When SrAlLaIn (No. 99) is calculated with r²SCAN, the bulk resistivity × MFP, c direction is 15.74 10⁻¹⁶ Ω m².

We ran r²SCAN on BaSr2AlO (No. 123) and found that its bulk resistivity × MFP, c direction is 29.94 10⁻¹⁶ Ω m².

When LaAuZn2Sn (No. 107) (on the lattice of SrAuZn2Sn) is calculated with r²SCAN, the bulk resistivity × MFP, c direction is 17.64 10⁻¹⁶ Ω m².

When SrPt2Cu3 (No. 191) (on the lattice of SrPt2Au3) is calculated with r²SCAN, the bulk resistivity × MFP, c direction is 11.02 10⁻¹⁶ Ω m².

We ran r²SCAN on BaPt2Ga2 (No. 139) (on the lattice of BaAu2Ga2) and found that its bulk resistivity × MFP, c direction is 33.26 10⁻¹⁶ Ω m².

When Pd2AuIn2 (No. 156) is calculated with r²SCAN, the bulk resistivity × MFP, c direction is 16.82 10⁻¹⁶ Ω m².

We ran GGA-PBEsol on Lu3Ag2Al (No. 164) (on the lattice of Y3Ag2Al) and found that its bulk resistivity × MFP, c direction is 18.60 10⁻¹⁶ Ω m².

We ran vdW-DF2 on Ni2Sn3 (P-3m1) and found that its bulk resistivity × MFP, c direction is 9.952 10⁻¹⁶ Ω m².

We ran r²SCAN on Ba2PdCuSb2 (No. 187) and found that its bulk resistivity × MFP, c direction is 9444 10⁻¹⁶ Ω m².

When ZrNbMo (No. 107) is calculated with GGA-PBEsol, the bulk resistivity × MFP, c direction is 11.44 10⁻¹⁶ Ω m².

When WTiC (P-3m1) (on the lattice of WMoC) is calculated with r²SCAN, the bulk resistivity × MFP, c direction is 23.27 10⁻¹⁶ Ω m².

When Au2Pd2SnSb (R3m) is calculated with GGA-PBEsol, the bulk resistivity × MFP, c direction is 22.36 10⁻¹⁶ Ω m².

When Mg2Rh (No. 164) is calculated with r²SCAN, the bulk resistivity × MFP, c direction is 12.81 10⁻¹⁶ Ω m².

When TiRuPdGa (No. 119) (on the lattice of ZrRuPdGa) is calculated with GGA-PBEsol, the bulk resistivity × MFP, c direction is 5.898 10⁻¹⁶ Ω m².

When Y2S (P4/nmm) is calculated with r²SCAN, the bulk resistivity × MFP, c direction is 26.04 10⁻¹⁶ Ω m².

When HfTaB4 (No. 191) is calculated with GGA-PBEsol, the bulk resistivity × MFP, c direction is 9.731 10⁻¹⁶ Ω m².